DFT results

[r²SCAN] MgZnO2(Pmc21):Ga_Mg 12.5%, 2.6×10²¹ cm⁻³, ordered alloy supercell, periodic charge-neutral doping, pristine r2SCAN lattice constants, SOC not included (remark: not checked against measurements): doping-induced valence band edge shift (aligned at the host cores) = -0.087 eV, remaining spectral weight at the top of the valence band = 97 %, VBM weight on Ga = 0.5 %, dopant-induced CB edge shift (host-core reference) = -0.313 eV, unfolded weight at the conduction band edge E_c = 96 %, fraction of the conduction band edge state on gallium = 6.4 %